Calculated properties

With PET-MAD-S 1.6 (machine-learned potential), we obtain for Nb6C3N [R3, rhombohedral] (remark: without LO-TO splitting) a highest optical phonon frequency at Γ of 665 cm⁻¹.
With B3PW91, we obtain for Cu2SrSnSe4 [I-42m, tetragonal] (remark: doubtful: it relaxed to a cell whose proportions differ from the given one's by over 8%) a calculated E_g^dir of 2.115 eV.
Calculations on CoPt2Pd [P4/mmm, tetragonal] with OFR2 yield a volume per atom of 14 Å3/atom.
Calculations on TiPdPb [F-43m, cubic] with RPA@r2SCAN yield an E_f of -0.4 eV/atom.
Calculations on Cu2HgPbS2Te2 [Fmm2, orthorhombic] with r²SCAN yield a density of states N(E) averaged over approximately E_F ± 0.2 eV of 0.352 states/eV per atom.
With mBEEF, we obtain for Hf4AgIn3 [I4/mmm, tetragonal] (+3% biaxial strain in the (100) plane) a density of states N(E) averaged over approximately E_F ± 0.2 eV of 0.748 states/eV per atom.
Calculations on Cu6BiSn [P-6m2, hexagonal] with PBEsol yield a bulk modulus B_0 of 109 GPa.
With r2SCAN+rVV10, we obtain for SnMoS2Se2 [Pm, monoclinic] (at 4 GPa) (remark: doubtful: the average over energy may be far from the value at the Fermi level itself, and can even change the other way) a density of states N(E) averaged over approximately E_F ± 0.2 eV of 0.334 states/eV per atom.
Calculations on TiTaMoCo [F-43m] with RPA@r2SCAN yield an E_f of -0.2 eV/atom.
With r²SCAN, we obtain for Ni2GeSi [Pmc21] (+1.6% uniaxial strain along [100]) a volume per atom of 13 Å3/atom.
Calculations on CaCo2Si2 [I4/mmm, tetragonal] with LAK yield a density of states N(E) averaged over approximately E_F ± 0.2 eV of 0.319 states/eV per atom.
Calculations on HfZrSiGe [P21/m] with PET-OMat-S (machine-learned potential) yield an arithmetic mean of the Voigt and Reuss shear moduli of 71.86 GPa, a modulus of elasticity (Hill average) of 182.1 GPa, a Voigt-Reuss-Hill Poisson ratio ν_VRH of 0.267, a polycrystalline longitudinal sound velocity of 5.154 km s⁻¹, an isotropic aggregate V_S of 2.906 km s⁻¹ and a Debye temperature from elastic constants of 366.8 K.